Computed values

Calculations on SrAlO(BO$_3$) (Pccn) (calculated at 600 K) with r²SCAN yield a wavenumber below which modes carry 50% of the heat in a polycrystal with 100 nm grains of 99 1/cm and a wavenumber below which modes carry 90% of the heat in a polycrystal with 100 nm grains of 805 1/cm.
Calculations on NiZrF$_6$ (R$\bar{3}$) (calculated at 300 K) with r2SCAN+U yield a wavenumber below which modes carry 50% of the heat in a polycrystal with 100 nm grains of 72 1/cm and a wavenumber below which modes carry 90% of the heat in a polycrystal with 100 nm grains of 212 1/cm.
With r²SCAN, we obtain for BaSn$_2$O$_3$ (C2) (calculated at 300 K) a wavenumber below which modes carry 50% of the heat in a polycrystal with 100 nm grains of 35 1/cm and a wavenumber below which modes carry 90% of the heat in a polycrystal with 100 nm grains of 333 1/cm.
With r2SCAN+rVV10, we obtain for YAlSe$_3$ (Cmc2$_1$) (calculated at 600 K) a wavenumber below which modes carry 50% of the heat in a polycrystal with 100 nm grains of 45 1/cm and a wavenumber below which modes carry 90% of the heat in a polycrystal with 100 nm grains of 125 1/cm.